First-principles data

r2SCAN meta-GGA predicts that NbRhCo₃Ni in R3m has a density of electronic states g(E) within roughly 0.4 eV on either side of the Fermi level of 0.859 states/eV per atom, a spin polarisation near the Fermi level of -48.04 %, a largest normal-mode wavenumber at the simulation cell's Brillouin-zone center of 382.2 cm-1, a largest on-site spin moment of 1.795 Bohr magnetons and an excess enthalpy over a mechanical mixture of F4̄3m NbRhNi₄ and F4̄3m NbRhCo₄ of 7.146 meV per atom.
HSE06 hybrid DFT predicts that ordered In₂.₅Ga₀.₅S₄ in I4̄ (at a pressure of 2 GPa) has a density of electronic states g(E) within roughly 0.4 eV on either side of the Fermi level of 0.207 states/eV per atom.
HSE06 hybrid DFT gives Fr₂PdPtO₄ in Amm2 a density of electronic states g(E) within roughly 0.4 eV on either side of the Fermi level of 0.444 states/eV per atom and an excess enthalpy over a mechanical mixture of Cmcm FrPtO₂ and Cmcm FrPdO₂ of -7.695 meV per atom.
rVV10 gives CoPt2Cu in C2/m a density of electronic states g(E) within roughly 0.4 eV on either side of the Fermi level of 0.912 states/eV per atom, a spin polarisation near the Fermi level of -53.14 % and a largest on-site spin moment of 1.850 Bohr magnetons.
DFT (PBEsol) predicts that Hf₃Zr₃C in P1 has a density of electronic states g(E) within roughly 0.4 eV on either side of the Fermi level of 0.926 states/eV per atom, a G_Hill of 59.77 GPa, a Hill Young's modulus EH of 153.1 GPa, a largest normal-mode wavenumber at the simulation cell's Brillouin-zone center of 570.2 cm-1, an excess enthalpy over a mechanical mixture of P3̄1m Hf₆C and P3̄1m Zr₆C of 0.900 meV per atom and a Hill-averaged Poisson ratio of 0.281.
HISS predicts that Sn5GeC4 in Imm2 has a density of electronic states g(E) within roughly 0.4 eV on either side of the Fermi level of 0.033 states/eV per atom.
PBEsol+SOC predicts that MgPt2Co in C2/m has a density of electronic states g(E) within roughly 0.4 eV on either side of the Fermi level of 0.960 states/eV per atom, a largest on-site spin moment of 1.804 Bohr magnetons and a largest magnitude of the atomic orbital moment μL of 0.134 Bohr magnetons.
DFT (PBEsol) predicts that LaScN₂ in Cmmm (at the lattice parameters of YScN₂) has a density of electronic states g(E) within roughly 0.4 eV on either side of the Fermi level of 0.198 states/eV per atom.
DFT (PBEsol) predicts that Zr₆CN₅ in P4/mmm has a density of electronic states g(E) within roughly 0.4 eV on either side of the Fermi level of 0.296 states/eV per atom, a G_Hill of 160.7 GPa, a Hill Young's modulus EH of 400.7 GPa, an elastic constant C11 of 468.6 GPa, an elastic constant C12 of 213.8 GPa and an elastic constant C13 of 111.6 GPa.
DFT (PBEsol) gives BaAuAgSnGe in C2 a density of electronic states g(E) within roughly 0.4 eV on either side of the Fermi level of 0.394 states/eV per atom and a largest normal-mode wavenumber at the simulation cell's Brillouin-zone center of 176.7 cm-1.
HSE06 hybrid DFT gives ZrNiSi₂ in Pmma (at the lattice parameters of ZrTiSi₂) a density of electronic states g(E) within roughly 0.4 eV on either side of the Fermi level of 0.281 states/eV per atom.
r2SCAN meta-GGA predicts that Ni₉CdIn₂ in P3̄m1 (at the lattice parameters of Pt₉CdIn₂) has a density of electronic states g(E) within roughly 0.4 eV on either side of the Fermi level of 1.072 states/eV per atom, a spin polarisation near the Fermi level of -62.56 % and a largest on-site spin moment of 0.566 Bohr magnetons.